[RPBE on r2SCAN geometries] cubic RhAl (space group Pm-3m), vacancy-assisted vanadium migration, occupying the Al lattice site, associated with a missing Al atom (remark: the same calculation in r2SCAN missed its lab check): activation energy of diffusion at a fixed vacancy concentration = 2.54 eV
[DFT-r2SCAN] amorphous InGaZnO_x (In/Ga/Zn molar ratio 2/3/1), O atom (bonded to 1 In, 1 Ga and 1 Zn; to 2 In, 1 Ga and 1 Zn without the defect; 1.90 Å from the defect) at an O vacancy (charge +2; the missing O was bonded to 2 In, 1 Ga and 1 Zn; nearest metals In at 2.0 Å, Zn at 2.0 Å, In at 2.4 Å, Ga at 2.6 Å and Ga at 3.6 Å) (remark: not checked against measurements; a learned potential made the glass; without the cell's charged background, about 0.2 eV higher per unit of positive charge; with the core hole its sign may differ): initial-state O 1s binding-energy shift (relative to its element's mean in the defect-free film) = 0.35 eV, initial-state O 1s binding-energy shift (relative to the same atom without the defect) = -0.06 eV
[ωB97M-V/SMD//B3LYP-D4 with no outer waters] [WOCl(OH)3(H2O)]− in water, distorted Oh, 2S+1 = 2: Wiberg bond order from W to Cl = 0.54, Wiberg bond order from W to oxo = 1.73, lowest Wiberg bond order from W to hydroxide = 0.66, highest Wiberg bond order from W to hydroxide = 0.70, Wiberg bond order from W to water = 0.15
[ωB97X-D3(BJ)] gaseous Ta(CH3)3ClF: dipole moment = 0.55 D
[DD-r2SCAN] monoclinic HfO2, Y_Hf-V_O, O site, CN = 3 (Hf), d_avg = 2.08 Å, M = 0 μB (q = +1), 1 μB (q = 0), metastable at q = 0 (remark: such barriers missed their lab check, and real ones can be far lower): classical capture barrier from the configuration-coordinate curves (electron capture at charge +1) = 0.18 eV, Marcus capture barrier (electron capture at charge +1) = 0.15 eV
[G₀W₀@r2SCAN + r2SCAN relaxation energies] zircon-type ZrSiO4, Pt_Si defect (remark: spin-orbit coupling matters here, and is left out; less sure for a partly filled d or f shell; a charge may not be stable; the host's gap may be too narrow; not converged with the cell's size; not checked against measurements): transition level above valence band (-2/-3) = 5.34 eV
[G0W0@ωB97X-D3(BJ)//ωB97X-D3(BJ)] gaseous CF3CH2OH, name: 2,2,2-trifluoroethanol: binding energy of occupied level 7 (counted from the highest, with levels of like energy grouped) = 16.5 eV, binding energy of occupied level 8 (counted from the highest, with levels of like energy grouped) = 17.0 eV, binding energy of occupied level 9 (counted from the highest, with levels of like energy grouped) = 17.2 eV, binding energy of occupied level 10 (counted from the highest, with levels of like energy grouped) = 18.1 eV, binding energy of occupied level 11 (counted from the highest, with levels of like energy grouped) = 19.9 eV
[rev-vdW-DF2] Si2H6 adsorbed on Si-terminated IrSi(011) (axes b < a < c) precovered with 2.5 CH2CHCH2 per nm², slab area 1.57 × 10⁻¹⁴ cm² per cell (remark: it may split as it lands): longest Si-H bond length within the adsorbate = 1.50 Å, Si-Si bond length within the adsorbate = 2.35 Å
[DFT-HSE06] hexagonal wurtzite GaN with 8.33% anion-site P doping, Ga48P4N44 supercell, zero stress (remark: not checked against measurements): static permittivity perpendicular to c (at fixed strain) = 9.82, static permittivity along c (at fixed strain) = 11.09
[ωB97X-D3(BJ)] vapor-phase ligand metathesis of SiBr(CH3)3 with Al(CH3)3 giving Si(CH3)4 and Al(CH3)2Br: Si-C distance (new bond in the first product) = 1.88 Å, Si-C Mayer bond order (new bond in the first product) = 1.12, Hirshfeld charge on the Si in the first product = 0.39 e, Al-Br distance (new bond in the second product) = 2.27 Å, Al-Br Mayer bond order (new bond in the second product) = 1.12, Hirshfeld charge on the Al in the second product = 0.55 e
[RPBE//r2SCAN+rVV10] beta-PbF2 (111), reaction Pb(HCOO)2* → Pb vacancy + Pb(HCOO)2(g) at a top Pb atom (originally bonded to 7 F), periodic surface cell, 1.35 nm² in area (remark: not checked against measurements; may include a rearrangement of the surface; the vacancy's form may be peculiar to r2SCAN+rVV10): desorption energy of the etch product = 0.49 eV
[RPBE//r2SCAN+rVV10] SnF4(001) slab, ligand transfer F* + BCl3 → Cl* + BFCl2, which hands Cl to a top Sn atom (originally bonded to 6 F; already with 1 Cl in place of as many F), periodic surface cell, 1.65 nm² in area (remark: not checked against measurements): adsorption energy before reaction (negative if bound) = 0.24 eV, reaction energy (from the separated reactants to the adsorbed products, before desorption) = 0.82 eV, reaction energy (from the separated reactants to the separated products, in the surface's lowest form found) = 0.14 eV
[harmonic transition-state theory on rev-vdW-DF2] reaction IrCp(CO)2* → IrCp(CO)* + CO* on Ir(211) precovered with 7.7 NH per nm², slab area 1.82 × 10⁻¹⁴ cm² per cell (remark: this method missed its lab check on clean surfaces' barriers; may be too fast, as any rise to the separated fragments isn't counted): log10 of the forward rate constant in s⁻¹ (200 °C) = 9.6, log10 of the forward rate constant in s⁻¹ (300 °C) = 10.2, log10 of the forward rate constant in s⁻¹ (400 °C) = 10.6, log10 of the reaction probability per collision from the gas (300 °C, if the layer doesn't block it) = 0.0
[r2SCAN with semicore states] amorphous indium zinc oxide with an atomic In:Zn ratio of 1:5, O atom (bonded to 4 Zn at 1.92 to 2.03 Å) (the higher in coupling of 2 such), defect-free, melt-quenched sample 3 (remark: such values missed their lab check; a learned potential made the glass; the sign means little, as η is near 1): quadrupole coupling C_Q of ¹⁷O = -1.63 MHz
[ωB97X-D3(BJ)] intermediate structure in the gas-phase conversion of Ru(CH2CHCH2)2 and SiH2Cl2 into Ru(CH2CHCH2)2(SiH2Cl)Cl by oxidative addition, spin multiplicity 1, containing both the breaking and the forming bonds: Si-Cl distance (bond that the reaction breaks) = 2.13 Å, Si-Cl Mayer bond order (bond that the reaction breaks) = 0.92, Ru-Si distance (bond that the reaction forms) = 2.25 Å, Ru-Si Mayer bond order (bond that the reaction forms) = 0.75, Ru-Cl distance (bond that the reaction forms) = 2.71 Å, Ru-Cl Mayer bond order (bond that the reaction forms) = 0.31
[rev-vdW-DF2] HCN* on Si-terminated TaSi2(10-12) precovered with 7.9 Si*/nm², slab area 1.53 × 10⁻¹⁴ cm² per cell: net Bader charge on the adsorbate = -1.70 e, work function change on adsorption = -0.08 eV, highest harmonic wavenumber of the adsorbate = 2984 cm-1
[PBEsol on HSE06 geometries] AlN, O_N-S_N, charge +1, spin 1/2, about C1 symmetry, nucleus: Al with 4 N at 1.88 to 1.91 Å, 3.25 Å from the atom with the most spin (remark: this charge is never the stable one): quadrupole coupling eQVzz/h of ²⁷Al = -1.37 MHz, net spin on the atom (in its Voronoi cell) = 0.011 electrons
[ωB97X-D3(BJ)] vapor-phase ligand metathesis of RuOF4 with SiH2Cl2 giving RuOClF3 and SiH2ClF: transition-state entropy at 298 K and 1 bar (relative to the separated reactants, singlet path, step 2 of 2) = -171.7 J/(mol K), zero-point contribution to the transition-state enthalpy (relative to the separated reactants, singlet path, step 2 of 2) = 2.4 kJ/mol
[ωB97X-D3(BJ)] protolysis CrO2Cl2 + (CH3)2NNH2 → CrO2(CH3N(CH3)NH)Cl + HCl (gas phase): activation entropy at 298 K and 1 bar (from separated reactants, singlet path) = -191.1 J/(mol K), zero-point contribution to the activation enthalpy (from separated reactants, singlet path) = 1.2 kJ/mol
[PBEsol on r2SCAN+rVV10 geometries] a shorted capacitor of polar (Pca21) Hf0.5Zr0.5O2 (001) between W(110) electrodes, 8 cation planes thick, ordered alloy, bcc W strained to fit the film, single domain, polarization counted from cubic fluorite, with Sn in place of all the outermost cations at its top interface, at the top electrode (remark: the same calculation in r2SCAN+rVV10 missed its lab check; an interface reacted; includes any change in the interface's bonding): change in the electron barrier on polarization switching (pointing away from the electrode minus toward it) = -0.10 eV
[r2SCAN+rVV10] amorphous-phase ZnSnO3, reaction Zn-O + H2 → Zn-H + H-O of one molecule with one Zn-O bond, minimum over the sampled bonds of this type (remark: barely checked against measurements; a learned potential made the glass; probably about 0.2 eV too low, to judge by coupled cluster on molecules; the search is unsure in glasses with a metal; reducing the cations instead may be far more favourable; the molecule may have easier ways to react; includes a lasting rearrangement of the glass): transition-state energy (relative to the free gas and the empty glass) = 0.76 eV
[HISS] alpha-Al2O3 (space group R-3c), La on Al's site next to a vacancy of O, net spin 1 μB at charge -1 and 0 μB at charge -2 (remark: the spin is unsure; such values missed their lab check): vertical photoionization energy (electron release from charge -2) = 1.96 eV, vertical emission energy if radiative (hole capture at charge -2) = 7.48 eV
[optB88-vdW//rev-vdW-DF2] SiH4* → SiH3* + H* on Rh(211) precovered with 5.6 Cl/nm², slab area 1.07 × 10⁻¹⁴ cm² per cell (remark: the same calculation in rev-vdW-DF2 missed its lab check on clean surfaces' barriers; any barrier to entering the layer is left out; no saddle, as the path falls straight to the products; the top lies below the separated reactants or products): energy of the proposed path's top relative to the gas-phase reactant = -0.28 eV
[DFT-r2SCAN] hexagonal Ti5Si3 (space group P63/mcm), Mn5Si3 prototype, [0001] tensile loading, all other stresses zero (remark: run without spin, though a magnetic state lies lower at the highest stress; past the first instability in r2SCAN): transverse strain (perpendicular to the load and to [2-1-10], at 10% tensile strain) = -1.2 %, transverse strain (perpendicular to the load and to [2-1-10], at 12.5% tensile strain) = -1.4 %, transverse strain (perpendicular to the load and to [2-1-10], at 15% tensile strain) = -1.7 %, transverse strain (perpendicular to the load and to [2-1-10], at 17.5% tensile strain) = -2.1 %, transverse strain (perpendicular to the load and to [2-1-10], at 20% tensile strain) = -2.4 %, transverse strain (perpendicular to the load and to [2-1-10], at 22.5% tensile strain) = -2.9 %
[rev-vdW-DF2] reaction CO* → C* + O* on Si-terminated NbSi2(10-12) precovered with 11.7 O per nm², slab area 1.53 × 10⁻¹⁴ cm² per cell (remark: this method missed its lab check on clean surfaces' barriers; the layer has a lower arrangement that the search missed; the surface itself rearranges; may include a further rebuilding of the surface; any barrier to entering the layer is left out): energy of the transition state relative to the gas-phase reactant = -0.98 eV
[transition-state theory on HSE06-D3(BJ)//r2SCAN+rVV10 with a ωB97M-V cluster correction] H-terminated diamond(111), one H per top-layer C atom, etch step (*C)3CH + CF3(g) → (*C)3C• + CHF3(g) (CF3• taking H), simulation box with 0.88 nm² in-plane area (remark: r2SCAN+rVV10 missed its lab check on barriers; semilocal DFT tends to lower or remove radicals' barriers): log10 of the rate of crossing the barrier in s⁻¹ (from the gas at 1 Torr, per free site, 25 °C) = -0.3, log10 of the rate of crossing the barrier in s⁻¹ (from the gas at 1 Torr, per free site, 250 °C) = 0.8, log10 of the rate of crossing the barrier in s⁻¹ (from the gas at 1 Torr, per free site, 600 °C) = 1.7, log10 of the rate constant of crossing the barrier in s⁻¹ (from the adsorbed state, 25 °C) = 7.8, log10 of the rate constant of crossing the barrier in s⁻¹ (from the adsorbed state, 250 °C) = 9.5
[DFT-r2SCAN] ZnTe, Si_Zn defect, charge-neutral defect, Si relaxed from the lattice site to an interstitial-like position next to a vacancy: on-site force constant of Si (softest direction) = 3.9 eV/Å², on-site force constant of Si (intermediate direction) = 6.3 eV/Å², on-site force constant of Si (stiffest direction) = 6.3 eV/Å²
[LAK on r2SCAN geometries] amorphous In-Ga oxide (In:Ga = 1:2), Ga atom (bonded to 5 O; to 4 O without the defect; 2.35 Å from the defect) at interstitial H (charge -1; as a hydroxyl; nearest metals Ga at 2.4 Å, Ga at 2.6 Å, In at 2.7 Å, Ga at 2.9 Å and In at 2.9 Å) (remark: such values missed their lab check; a learned potential made the glass; metals trap two of the electrons, and in HSE06 such forms are almost never as stable as charge +1; includes a lasting rearrangement of the glass): quadrupole coupling C_Q of ⁷¹Ga = 19.0 MHz
[B3LYP-D4/C-PCM] the second transition state in the aqueous cleavage of the Ge-O bond of Ge(GeH3)2(OH)-OGeH3 (a cluster model of germanium's native oxide) by F⁻, 3 further explicit waters, etchant at 1 mol/L, associative path; at this point: Ge-O breaks and H transfer: Ge-O distance (bond to the leaving group) = 2.271 Å, magnitude of the imaginary frequency = 199 cm-1
[DFT-r2SCAN] α-quartz GeO2, P_Ge-V_Ge, charge -1, C1 symmetry, atom: the defect's P, with 4 O as neighbours (remark: further local modes may be missing): on-site force constant (stiffest axis, with all other atoms held) = 87.2 eV/Å², on-site force constant (middle axis, with all other atoms held) = 49.5 eV/Å², on-site force constant (softest axis, with all other atoms held) = 45.0 eV/Å²
[DFT-HSE06] one F atom replacing one O atom in amorphous In-Ga-Zn oxide (In:Ga:Zn atomic ratio 1:2:1) (remark: a learned potential made the glass; not checked against measurements; the sites that gave a value needn't be typical): standard deviation over sites of the Fermi level, counted upwards from the conduction band minimum, at which the ion takes two electrons and parts into a neutral O vacancy and a distant ion (charge +1) = 0.24 eV
[rev-vdW-DF2] splitting of chemisorbed CH3CH(CH2)NH2 into adsorbed CH2CH(CH2)NH2 and a hydrogen adatom on Al-terminated NiAl(100): C-H distance in the transition state (breaking bond) = 1.44 Å, magnitude of the transition state's imaginary frequency (rigid slab) = 1327 cm-1, net Bader charge on the adsorbate in the transition state = -1.54 e, zero-point correction to the forward barrier = -0.20 eV